formula, symmetry, system, method, result
C6H12N2PdS4, P-1, pressurized to 4.5 GPa, r²SCAN+rVV10, hole mass (harmonic mean over directions) 2.076 m_e
Li4NiBiO6, C2/c, -, r²SCAN, net magnetic moment 0.1 μB per atom
Nb4Mo3Ru, Pmmm, "(001) biaxial strain, ε = +2%", GGA-PBEsol, "density of states within about 0.2 eV of the Fermi level 0.611 states/eV per atom; energy relative to the unstrained cell 13.62 meV/atom; mean in-plane stress, positive in tension 6.581 GPa"
ordered In0.6Al0.4P0.6Sb0.4, Imm2, -, HSE, onset of strong absorption (10 per μm) 2.502 eV; reflectance at 589 nm 32.20 %; refractive index at 589 nm 3.610; extinction coefficient at 589 nm 0.211; refractive index at 193 nm 1.264; extinction coefficient at 193 nm 2.478